Simulation summary

Crystal, Symmetry, Functional, Result
BaLa2MnN5, "I4/mcm, tetragonal", r2SCAN, largest atomic moment 0.06 μB; magnetisation 0.00 T
Pb10Hf3Sn7O30, "R3, rhombohedral", r2SCAN+rVV10, volume 16.4 Å³/atom